{"formula": "Ti2Hf2C3N", "sg": "R3m", "xc": "PET-MAD-S 1.6 (machine-learned potential)", "remark": "without LO-TO splitting", "highest optical phonon frequency at Γ [cm^-1]": 698}
{"formula": "MoS2", "case": "sheet, +1.5% uniaxial strain along a shortest lattice vector", "xc": "PET-OMAD-S (machine-learned potential)", "remark": "without LO-TO splitting", "highest optical phonon frequency at Γ [cm^-1]": 459}